Computed values

Compound & System & Functional & Remark & Core-level F 1s binding-energy shift (relative to F bonded to C in gaseous CF2) [eV] & Initial-state part of the F 1s shift (relative to F bonded to C in gaseous CF2) [eV] & Final-state (screening) part of the F 1s shift (relative to F bonded to C in gaseous CF2) [eV] \\
\hline
clean (100) surface of MgO & F atom (bonded to 5 Mg of the surface) of reacted CF2 (split into CO (with O from the slab, on Mg) and 2 × F (on Mg)), coverage 0.71 per nm² & r²SCAN ΔSCF on r²SCAN+rVV10 geometries & not checked against measurements; other products may be lower & -5.24 & -3.33 & -1.91 \\